First-principles data

zincblende ZnS (F4̄3m, #216), Ir_Zn center | DD-RSH-CAM | d_min(Ir–S), q = +2 2.23 Å | off-centre displacement of the Ir atom at charge +2 0.08 Å | d_min(Ir–S), q = +1 2.27 Å | off-centre displacement of the Ir atom at charge +1 0.01 Å | d_min(Ir–S), q = 0 2.36 Å | off-centre displacement of the Ir atom at charge 0 0.01 Å